Computed values

According to r2SCAN+rVV10, La5Sb4S (I4/m) has a V/N of 32.9 A^3/atom. According to a fit to the RPA's screening (on r2SCAN's bands), Zn<sub>2</sub>HgMgSe<sub>4</sub> (I-4) has an inverse screening length of 1.18 Å⁻¹. According to DFT-HSE06, HgAg<sub>2</sub>Se<sub>2</sub> (P2<sub>1</sub>/c) has a calculated direct gap E<sub>g</sub>^dir of 0.88 eV. At the DFT-r2SCAN level, a (0001)-oriented Cu<sub>3</sub>CsO<sub>2</sub> surface (P-3m1) shows a VBM depth below vacuum of 2.10 eV. At the an optimally tuned hybrid (PBE-based, with a spin-orbit correction) level, Cd2SnSiAs4 (I-4) shows a calculated difference between the minimum direct gap and the fundamental gap with the optimally tuned hybrid functional of 0.00 eV. According to DFT-r2SCAN, a (101)-oriented Cu<sub>2</sub>Sr<sub>4</sub>O<sub>7</sub> surface (P2<sub>1</sub>/c) has a surface energy of 0.91 J m-2. According to perturbation theory (r2SCAN), ZrYO<sub>3</sub> (C2) has an electronic dielectric constant supplied to AMSET of 6.7. At the DFT-r2SCAN level, Sn<sub>10</sub>Lu<sub>11</sub> (I4/mmm) shows a net magnetic moment μ of 0.00 Bohr magnetons per atom. At the DFT-r2SCAN level, Lu<sub>2</sub>NaF<sub>7</sub> (R-3m) shows an electronic contribution to the dielectric constant from r2SCAN of 2.23. According to DFT-r2SCAN, AuCuHf (P4/nmm) has a net magnetic moment μ of 0.07 Bohr magnetons per atom. At the DFT-r2SCAN level, a (201)-oriented La<sub>4</sub>C<sub>5</sub>Cl<sub>2</sub> surface (C2/m) shows a surface energy of 0.67 J m-2. According to DFT-r2SCAN, the (0001) surface of LaPd2In (P63/mmc) has a surface energy of 1.09 J m-2. At the r2SCAN+U level, Fe<sub>5</sub>Cu<sub>2</sub>Li<sub>5</sub>O<sub>12</sub> (C2) shows a largest atomic magnetic moment of 3.97 Bohr magnetons, a spontaneous magnetization of 0.00 T and an energy advantage of parallel spin alignment over the best alternative arrangement of -56 meV per magnetic atom. According to r2SCANh, PaLaSe<sub>4</sub> (R-3m) has a static relative permittivity of 19.7. At the DFT-r2SCAN level, PbPdSr (Pnma) shows a r.m.s. velocity on the Fermi surface of 4.84 10⁵ m/s, a plasma energy along the a direction of 2.75 eV, a plasma frequency for light polarized along b of 3.34 eV and a c-axis plasma energy ħω_p of 3.42 eV. According to ensemble Monte Carlo (on r2SCAN's valleys corrected by HSE06), Cu3PSe3S (Cm) has an electron velocity roll-off from the peak field E<sub>p</sub> to 2E_p of 5 %, a maximum of the electron velocity–field curve of 0.63 10⁷ cm/s, a field required for 90% of maximum electron velocity of 21 kV/cm, a Monte Carlo electron mobility along the field of 500 cm² V⁻¹ s⁻¹, an ensemble-averaged electron energy at a field strength of 20 kV/cm of 0.074 eV and a transient electron drift velocity averaged over the initial 50 nm at 20 kV/cm of 0.55 10⁷ cm/s.